Q: What does transition-state theory on ωB97M-V//r2SCAN+rVV10 (no better than guessing on published processes) give for the initial uptake of Si2H6 with no inhibitor on Si0.5Ge0.5(100)-(2×1), with one H on each dimer atom versus amorphous SiO2 with 4.1 OH per nm² (precursor at 10 Pa) (remark: r2SCAN+rVV10 missed its lab check on sticking probabilities; first steps on ideal surfaces, not a film's selectivity; one patch of a glass that a learned potential made; the slab has a lower form; this approach missed its lab check on selectivity)?
A: The log10 of the uptake rate on H-terminated SiGe over that on SiO2 (400 °C) is -2.5, the log10 of the uptake rate on H-terminated SiGe over that on SiO2 (500 °C) is -1.9 and the log10 of the uptake rate on H-terminated SiGe over that on SiO2 (600 °C) is -2.0.